First-principles data

Ga_Sn in rhombohedral CaSnF₆ (R3̄, No. 148) (substituted fraction x = 1/4) was studied in revPBE (remark: doubtful: it includes the strain energy of another functional's geometry), where its substitution energy equals 2.42 eV. Sb substituting for Hf (site 1 of 2) in Hf2MoSiC4 (P3m1) (1 in 8) was studied in r²SCAN (remark: doubtful: it includes the strain energy of another functional's geometry), where its substitution energy equals 4.12 eV. Within PET-OMat-S (machine-learned potential), Ge_Ga (site 2 of 3) in trigonal Ga₃Al₃N₅P (P3m1, No. 156) (substituted fraction x = 1/9) is found to have a substitution energy of 2.29 eV. Within PBEsol, Ga_Sc (site 1 of 3) in monoclinic YSc₅N₆ (P2/m, No. 10) (substituted fraction x = 1/10) is found to have a substitution energy of 4.32 eV.